Computed values

[ωB97M(2)//PBE0-D3(BJ)] the gas-phase reaction Ta(OEt)5 + H2O → Ta(OH)(OEt)4 + EtOH (remark: not checked against measurements): reaction enthalpy at 298 K = 14.4 kJ/mol
[r2SCAN+rVV10] GaCl3 adsorbed on hydroxylated β-Ga2O3(010) with 5.8 terminal OH and 5.8 bridging OH per nm², molecular adsorption, coverage 0.73 nm⁻²: shortest bond from adsorbate Ga to surface O = 1.90 Å, shortest hydrogen bond (O-H···Cl, from the surface's H to the acceptor) = 2.49 Å, largest change in Ga-Cl bond length on adsorption = 0.105 Å
[r2SCAN+rVV10] 2×1 reconstruction of the clean Si(001) surface, reaction SiH3Cl(g) → SiH2Cl* + H* (dissociative adsorption; SiH2Cl goes to the Ge atom and H to the Si atom) at neighbouring atoms of two dimers in one row (bare Si and bare Ge), surface cell area 2.36 nm²: zero-point correction to the activation barrier (from the adsorbed state) = -0.05 eV, zero-point correction to the transition-state energy (relative to the separated reactants) = -0.03 eV, zero-point correction to the adsorption energy before reaction = 0.02 eV
[RPBE//rev-vdW-DF2] reaction MoCp2* + H* → Mo(Cp)* + CpH* on Mo(111) (remark: this method puts whole depositions too far uphill): reaction energy (each species adsorbed separately) = -0.44 eV
[ωB97M-V/SMD//B3LYP-D4] aqueous cleavage of the Si-O bond of Si(OSi(OH)3)2(OH)-OSi(OH)3 (a cluster model of SiO2) by acid hydrolysis with H3O⁺, extra explicit waters: 3, etchant: 1 M, mechanism: associative (remark: this method missed its lab check; probably too high, as the hydronium must stay beside the bond): gas-phase electronic part of the Gibbs energy barrier at 25 °C = -67.1 kJ/mol, continuum solvation part of the Gibbs energy barrier at 25 °C = 80.1 kJ/mol, zero-point part of the Gibbs energy barrier at 25 °C = 12.7 kJ/mol, thermal enthalpy part of the Gibbs energy barrier at 25 °C = -6.9 kJ/mol, entropic (-TΔS) part of the Gibbs energy barrier at 25 °C = 74.1 kJ/mol
[r²SCAN] amorphous InGaZnO4 with a low mass density of 4.75 g cm⁻³, In atom (bonded to 4 O; 3.24 Å from the defect) at interstitial H (charge -1; as H on metal; nearest metals Zn at 1.6 Å, In at 2.1 Å, Zn at 2.1 Å, Ga at 3.0 Å and In at 3.2 Å) (remark: not checked against measurements; a learned potential made the glass; usually not the lowest form at this charge; without the cell's charged background, about 0.2 eV higher per unit of positive charge; with the core hole its sign may differ): initial-state In 1s binding-energy shift (relative to its element's mean in the defect-free film) = 0.24 eV, initial-state In 1s binding-energy shift (relative to the same atom without the defect) = -0.24 eV
[PBEsol + non-self-consistent spin-orbit coupling on rescaled r2SCAN geometries] Ag [Fm-3m], free-standing 1.85 nm thick (100) film, 9 atomic layers, 300 K, current along [011] (remark: not checked against measurements): ballistic conductance per width (Fermi level shifted by -0.2 eV) = 20.7 G₀/nm, ballistic conductance per width (Fermi level shifted by -0.1 eV) = 20.6 G₀/nm, ballistic conductance per width (Fermi level shifted by +0.1 eV) = 21.6 G₀/nm, ballistic conductance per width (Fermi level shifted by +0.2 eV) = 22.4 G₀/nm
[rev-vdW-DF2] bilayer of H-MoSTe (Te-Mo-S from the bottom) on MoSe2 midway between AbA BaB and AbA CbC stacking, stacking written from the bottom layer up, anion sites capitalized, lattice mismatch fully accommodated by strain (remark: not checked against measurements): electrostatic potential step (vacuum above minus below) = -1305.7 mV